| Compound | Space group | System | Functional | Electronic density of states near the Fermi level (within about 0.4 eV) [states/eV per atom] |
|---|---|---|---|---|
| ZrTiSi₂ | Pmn2₁ | Hf atom occupying a Zr lattice site (HfZr), under -3% of biaxial strain in the (001) plane (on the ordered crystal's own axes), 25% Hf | rSCAN | 0.318 |